Computed values

[DFT (r2SCAN)] PbHfO4 (space group P2/c): formation energy from the elements = -2.32 eV per atom
[DFT (r2SCAN)] MgMoN2 (space group P63/mmc): G = 202 GPa, elastic modulus = 483 GPa
[r2SCAN+rVV10] Y2Zn2Se5 (space group C222_1, orthorhombic): formation energy from the elements = -1.48 eV per atom
[r2SCAN+rVV10] HBO2 (space group P2_12_12_1, orthorhombic): calculated E_gap = 7.61 eV
[hybrid DFT (HSE06)] K2CoO3 (space group C2/m, monoclinic): calculated E_gap = 3.04 eV
[DFT (r2SCAN)] Y2NbO5 (space group Pnma): formation energy from the elements = -3.43 eV per atom
[DFT (r2SCAN)] Ta10Pt18B9 (space group P-3m1, trigonal), no spin: volume per atom = 13.4 Å³/atom
[DFT (r2SCAN)] LaYTiO5 (space group P2_1/m, monoclinic): formation energy from the elements = -3.69 eV per atom